With r2SCAN+SOC, we obtain for orthorhombic AuW5 [Cmmm] (in the Ta5Au lattice) an electronic density of states near the Fermi level (within about 0.2 eV) of 0.536 states/eV per atom.

Calculations on MgSr2Zn [P4/mmm] with MACE-MPA-0 (machine-learned potential) yield an E_form of -0.12 eV per atom.

With MS0, we obtain for tetragonal Al4Cu5Ta [P4/mmm] an electronic density of states near the Fermi level (within about 0.2 eV) of 0.263 states/eV per atom.

Calculations on orthorhombic Cd3SeTe3Zn [Pmm2] with Stillinger-Weber (force field) yield a lowest optical phonon frequency at Γ (imaginary shown as negative) of 55.65 1/cm.

With HSE06, we obtain for hexagonal AsCa2Cu2P [P-6m2] (+1.6% uniaxial strain parallel to [1-100]) a theoretical band gap of 0.61 eV.

With HSE06, we obtain for Au3In [Pm-3m] an E_form of -0.14 eV per atom.

With MACE-MPA-0 (machine-learned potential), we obtain for trigonal AgRh2Ru [P3m1] a Hill shear modulus of 81.05 GPa, a VRH Young's modulus of 213.3 GPa, a C11 of 366.5 GPa, a C12 of 162.9 GPa, a C13 of 105.9 GPa and a C33 of 285.6 GPa.

With PBEsol, we obtain for hexagonal CsLiTe [P-6m2] a Hill shear modulus of 11.35 GPa, a VRH Young's modulus of 28.15 GPa, a C11 of 36.94 GPa, a C12 of 13.12 GPa and a C13 of 8.02 GPa.

With r²SCAN, we obtain for orthorhombic Mn2SiW [Ama2] a bulk elastic modulus of 282 GPa.

Calculations on tetragonal CeMgSn [I4/mmm] ((100) in-plane biaxial strain of +3%) with LDA+SOC yield a net spin moment of 0.28 Bohr magnetons per atom.

Calculations on orthorhombic AsPRh3 [I212121] ((100) in-plane biaxial strain of +0.8%) with PET-OMat-S (machine-learned potential) yield an elastic strain energy of 1.669 meV atom⁻¹ and a mean in-plane normal stress in the tension-positive convention of 2.253 GPa.

With r²SCAN, we obtain for tetragonal Mg2N4SiSn [I-42m] (under 2 GPa) a lattice parameter a of 4.494 Å, a unit cell dimension c of 9.441 Å, a mass density of 4.379 g cm⁻³, a ⟨d_NN⟩ of 1.874 Å, a shortest N–X distance (X in the first shell) of 1.761 Å and a longest N–X distance (X = first-shell neighbor) of 1.761 Å.

With PBEsol, we obtain for tetragonal CLaSi2V2 [P4/mmm] (in the LaMo2Si2C lattice) a ρλ along the c-axis of 31.78 10⁻¹⁶ Ω m².

Calculations on L12 Fe3Ga ((001) in-plane biaxial strain of +2%) with PBEsol yield a theoretical band gap of 0.00 eV.

With PET-OMat-S (machine-learned potential), we obtain for orthorhombic AsCa2MgP [Cmc21] a V/N of 24.8 Å³ per atom.

Calculations on tetragonal BiCdCs [P4/nmm] with r²SCAN yield a mass density of 6.391 g cm⁻³, a ⟨d_NN⟩ of 3.331 Å, a lattice parameter a of 5.095 Å, a unit cell dimension c of 9.096 Å and a ⟨d⟩ from the Bi site to its 4 NNs of 3.068 Å.